DFT results

Compound	Symmetry	Case	Functional	Remark	Result
bare Cu(111) versus amorphous SiO2 with 4.1 OH per nm²	-	initial uptake of HfCl4 after the inhibitor 2,2,6,6-tetramethyl-3,5-heptanedione (enol) (100 Pa; a full layer wherever it stays), precursor at 10 Pa	transition-state theory on optB88-vdW//r²SCAN+rVV10 (no better than guessing on published processes)	r2SCAN+rVV10 missed its lab check on sticking probabilities; first steps on ideal surfaces, not a film's selectivity; one patch of a glass that a learned potential made; the limits are for a further step that takes 1 s or no time; the slab has a lower form; this approach missed its lab check on selectivity; uptake on Cu(111) may be too high; uptake on SiO2 is rough	lower limit of log10 r_uptake(Cu(111)) − log10 r_uptake(SiO2) at 350 °C -8.7; upper limit of log10(R_Cu(111)/R_SiO2) for uptake at 350 °C 1.9
EtSH adsorbed on amorphous SiO2 with 4.1 Si-CH3 per nm²	-	coverage 0.69 per nm², intact	rev-vdW-DF2//r²SCAN+rVV10	not checked against measurements; one small patch, and a learned potential made the glass	E_ads (negative for stable adsorption) -0.51 eV
cyclo[CCHCHCHCH]_ads → cyclo[CCCHCHCH]_ads + H_ads at the Al/Ni-terminated NiAl(110) surface	-	-	RPBE//rev-vdW-DF2	-	activation barrier relative to the adsorbed reactant 0.66 eV
amorphous InGaZnO4 of low density (5.24 g/cm³)	-	In atom (bonded to 6 O and 1 H; to 5 O without the defect; 2.39 Å from the defect) at an O vacancy holding one H (charge -1; as H on metal; the missing O was bonded to 2 In and 1 Zn; nearest metals In at 1.6 Å, In at 1.8 Å, Zn at 2.2 Å, Zn at 2.6 Å and In at 3.4 Å)	DFT (r2SCAN)	not checked against measurements; a learned potential made the glass; metals trap two of the electrons, and in HSE06 such forms are almost never as stable as charge +1; without the cell's charged background, about 0.2 eV higher per unit of positive charge; with the core hole its sign may differ	In 1s binding energy shift in the initial-state approximation, relative to the In mean in the pristine film 0.26 eV; initial-state In 1s core-level binding energy shift relative to the same atom in the defect-free structure 0.11 eV
interstitial N at the coincidence interface of Pnma NiSi(010) with Ta-terminated WC-type TaN(0001)	-	preferred interstitial site, one solute in every 1.42 nm², 5:19 surface cells coincident, 7.4° twist, TaN lattice strained by 3.5% and -3%	DFT (r2SCAN)	not checked against measurements; an idealized interface, with no sites tried inside the TaN	energy change on segregation from an interstitial site in bulk NiSi (negative if energetically favourable) -2.75 eV
ClF3 on TiN(111) with surface NH groups at full coverage in the next nitrogen lattice positions	-	coverage 1.08 per nm², reacted: split into F2Cl (on Ti) and F (on Ti), 1 Cl-F bond opened	r²SCAN+rVV10	not checked against measurements; an idealized termination	energy change on reactive adsorption of the gas-phase molecule (negative if exothermic) -6.10 eV
amorphous Si3N4 with 4.3 NH2 and 4.3 NH per nm²	-	reaction N-H* + Ru(tmm)(CO)3 → N-Ru(CO)3(tmm·H)* (Ru(tmm)(CO)3 = tricarbonyl(trimethylenemethane)ruthenium) at a full inhibitor layer of 2,2,6,6-tetramethyl-3,5-heptanedione (enol) (bound by Hthd + NH2* → C11H19O2* + NH3; 1.7 per nm²), less one molecule per cell,, 1.16 nm² cell, gas at 10 Pa	transition-state theory on optB88-vdW//r²SCAN+rVV10	not checked against measurements; from a constrained structure, not a true saddle; its edge-sharing tetrahedra may be unusually reactive; one patch of a glass that a learned potential made; the reference layer relaxed to a lower form; the slab has a lower form; the true top may be higher; with estimated vibrations	Arrhenius activation energy of the reaction from the adsorbed state at 250 °C 1.05 eV; lg(k/s⁻¹) for the reaction starting from the adsorbed state, 250 °C 3.0; log10 kr (reverse reaction, kr in s⁻¹) at 250 °C 7.9; log10 of the gross forward rate per site in s⁻¹ at 250 °C, not corrected for the reverse reaction -2.3
tetragonal titanium nitride (Ti2N)	No. 136	Cu_Ti	DFT (r2SCAN)	not checked against measurements	defect formation energy of dissolved Cu, chemical potentials fixed by bulk Cu and bulk Ti 3.29 eV